First-principles data

[WC] Al₈Au [I4/mmm], -0.75% biaxial strain in the (100) plane: electronic density of states near the Fermi level (within about 0.2 eV) = 0.328 states/eV per atom
[HSE] Ni₃PtSi₂ [P6̄m2], at 1.5 GPa: electronic density of states near the Fermi level (within about 0.2 eV) = 0.334 states/eV per atom
[GGA-PBEsol] PdPtSi [P4/nmm]: electronic density of states near the Fermi level (within about 0.2 eV) = 0.189 states/eV per atom, ΔE relative to Pnma = 92.71 meV atom⁻¹
[SCAN] SnPtS2Te2 [P2/m], -1.2% biaxial strain in the (001) plane: electronic density of states near the Fermi level (within about 0.2 eV) = 0.184 states/eV per atom
[GGA-PBEsol] GeNV₃ [Cmcm], +3.6% biaxial strain in the (001) plane: electronic density of states near the Fermi level (within about 0.2 eV) = 0.797 states/eV per atom, elastic strain energy = 24.38 meV atom⁻¹, direction-averaged in-plane stress σ_ip (positive for tension) = 9.235 GPa
[r²SCAN] Pt₅Yb [P6/mmm], +0.8% uniaxial strain along [0001] (remark: doubtful: two programs disagree under PBEsol): electronic density of states near the Fermi level (within about 0.2 eV) = 0.565 states/eV per atom
[HSE] Ba2In [P-62m] (remark: doubtful): electronic density of states near the Fermi level (within about 0.2 eV) = 0.954 states/eV per atom
[LDA] CaRhO [P42/mmc]: electronic density of states near the Fermi level (within about 0.2 eV) = 0.855 states/eV per atom
[LDA] SbTe3 [Cmcm]: electronic density of states near the Fermi level (within about 0.2 eV) = 0.492 states/eV per atom
[r²SCAN] CoGdPbSi₂ [Aem2]: electronic density of states near the Fermi level (within about 0.2 eV) = 0.393 states/eV per atom, spin polarization around the Fermi energy = -0.13 %, highest spin magnetic moment among all atomic sites = 6.795 Bohr magnetons
[PBEsol+SOC] Se₂Zr [P4/nmm]: electronic density of states near the Fermi level (within about 0.2 eV) = 0.128 states/eV per atom
[r2SCAN-L] Ag₃Sn [Imm2]: electronic density of states near the Fermi level (within about 0.2 eV) = 0.289 states/eV per atom, mean carrier speed at the Fermi energy = 10.04 10⁵ m/s, ΔE relative to Pmmn = 40.90 meV atom⁻¹
[PBEsol+SOC] ErS₂Tl [R3̄m]: electronic density of states near the Fermi level (within about 0.2 eV) = 1.297 states/eV per atom, highest spin magnetic moment among all atomic sites = 2.559 Bohr magnetons, largest absolute orbital contribution to an atom's magnetic moment = 3.900 Bohr magnetons
[GGA-PBEsol] Fe₆GaGe [P4/mmm], -1.5% biaxial strain in the (001) plane: electronic density of states near the Fermi level (within about 0.2 eV) = 0.544 states/eV per atom, spin polarization around the Fermi energy = -57.11 %, highest spin magnetic moment among all atomic sites = 2.257 Bohr magnetons, magnetocrystalline anisotropy K per atom (K > 0 for an easy axis) = 0.002 meV atom⁻¹, magnetocrystalline anisotropy energy density (positive for an easy axis) = 0.022 MJ/m³, orbital moment of the most magnetic element = 0.059 Bohr magnetons
[r²SCAN] AgSnSb [P3m1], +1% biaxial strain in the (0001) plane, other dimensions held: electronic density of states near the Fermi level (within about 0.2 eV) = 0.426 states/eV per atom, mean carrier speed at the Fermi energy = 8.335 10⁵ m/s, elastic strain energy = 1.603 meV atom⁻¹, direction-averaged in-plane stress σ_ip (positive for tension) = 1.048 GPa
[rev-vdW-DF2] ClPTa [Cm], +2% biaxial strain in the (001) plane: electronic density of states near the Fermi level (within about 0.2 eV) = 0.347 states/eV per atom, elastic strain energy = 6.388 meV atom⁻¹, direction-averaged in-plane stress σ_ip (positive for tension) = 2.871 GPa
[r2SCAN+rVV10] MoN₃Nb₃ [Immm]: electronic density of states near the Fermi level (within about 0.2 eV) = 0.326 states/eV per atom
[GGA-PBEsol] Ag₃Al₂Sr [P6/mmm], +3% uniaxial strain along [0001]: electronic density of states near the Fermi level (within about 0.2 eV) = 0.455 states/eV per atom, longitudinal stress in uniaxial tension (+) or compression (−) = 3.104 GPa
[GGA-PBEsol] C₂Pd₂Pt [C2], -1.5% biaxial strain in the (010) plane: electronic density of states near the Fermi level (within about 0.2 eV) = 0.425 states/eV per atom, elastic strain energy = 3.096 meV atom⁻¹, direction-averaged in-plane stress σ_ip (positive for tension) = -2.881 GPa
[PBEsol+SOC] CrHfPt₆ [P4/mmm]: electronic density of states near the Fermi level (within about 0.2 eV) = 0.950 states/eV per atom, highest spin magnetic moment among all atomic sites = 2.891 Bohr magnetons, largest absolute orbital contribution to an atom's magnetic moment = 0.137 Bohr magnetons
[AM05] Pd₂RuV [P4/mmm]: electronic density of states near the Fermi level (within about 0.2 eV) = 0.846 states/eV per atom, mean carrier speed at the Fermi energy = 3.050 10⁵ m/s
[optB86b-vdW] FeSe4 [C2/m], on the lattice of RuSe4 (remark: doubtful: the average over energy may be far from the value at the Fermi level itself, and can even change the other way): electronic density of states near the Fermi level (within about 0.2 eV) = 0.300 states/eV per atom
[GGA-PBEsol] CrFe₂Ta₄Ti [P4/mmm], on the lattice of Ta4TiNbFe2: electronic density of states near the Fermi level (within about 0.2 eV) = 0.645 states/eV per atom, spin polarization around the Fermi energy = 13.63 %, highest spin magnetic moment among all atomic sites = 0.743 Bohr magnetons, orbital moment of the most magnetic element = 0.024 Bohr magnetons
[LDA] SZn [Pm3̄m]: electronic density of states near the Fermi level (within about 0.2 eV) = 0.596 states/eV per atom, mean carrier speed at the Fermi energy = 6.483 10⁵ m/s
[GGA-PBEsol] Co₃NiPd₂Pt₂ [I4̄m2], +1.5% biaxial strain in the (100) plane, other dimensions held (remark: doubtful: the cells may differ in a second way, such as a distortion that only some of them made, so their differences needn't come from the stated change): electronic density of states near the Fermi level (within about 0.2 eV) = 1.216 states/eV per atom
[r²SCAN] Mg2Y3Sn [P-3m1]: electronic density of states near the Fermi level (within about 0.2 eV) = 0.610 states/eV per atom, G_VRH = 30.47 GPa, VRH Young's modulus = 76.81 GPa, single-crystal elastic constant C11 = 111.9 GPa, single-crystal elastic constant C12 = 32.93 GPa, single-crystal elastic constant C13 = 17.82 GPa
[v2-sregTM] Fe₅Pd₄Ru [Cmmm]: electronic density of states near the Fermi level (within about 0.2 eV) = 0.863 states/eV per atom, spin polarization around the Fermi energy = -16.36 %, highest spin magnetic moment among all atomic sites = 2.951 Bohr magnetons
[r²SCAN] Ga₂OSr₆ [Fm3̄m]: electronic density of states near the Fermi level (within about 0.2 eV) = 1.174 states/eV per atom
[r2SCAN+SOC] B₂Hf₃N [P3̄m1], +2.4% uniaxial strain along [0001], other dimensions held: electronic density of states near the Fermi level (within about 0.2 eV) = 0.312 states/eV per atom
[r²SCAN] NbW₄ [I4/m]: electronic density of states near the Fermi level (within about 0.2 eV) = 0.365 states/eV per atom, G_VRH = 133.2 GPa, VRH Young's modulus = 346.1 GPa, single-crystal elastic constant C11 = 471.1 GPa, single-crystal elastic constant C12 = 205.6 GPa, single-crystal elastic constant C13 = 182.5 GPa
[LDA] Ag₃AlCo₄ [Cm]: electronic density of states near the Fermi level (within about 0.2 eV) = 1.012 states/eV per atom, spin polarization around the Fermi energy = -60.79 %, highest spin magnetic moment among all atomic sites = 1.542 Bohr magnetons
[HSE] GaPdRhTi [F4̄3m]: electronic density of states near the Fermi level (within about 0.2 eV) = 0.562 states/eV per atom, mean carrier speed at the Fermi energy = 4.479 10⁵ m/s